Simulation summary

PET-OMAD-S (machine-learned potential) run on KNCO (R3m), (11-20) surface, 8.3 Å film finished: surface energy = 0.17 J/m²
PBEsol+SOC run on InAl2AsSb2 (#44), (0 1 0) surface plane, 6.5 Å slab (remark: doubtful: it includes the strain energy of another functional's geometry) finished: surface energy = 0.66 J/m²
hybrid DFT (HSE06) run on scheelite-type LuPO4, (0 0 1) surface plane, 11.0 Å slab finished: surface energy = 0.73 J/m²
HSE12 run on AgZnGaTe3 (#8), (0 1 0) surface plane, 6.5 Å slab (remark: doubtful: it includes the strain energy of another functional's geometry) finished: surface energy = 0.26 J/m²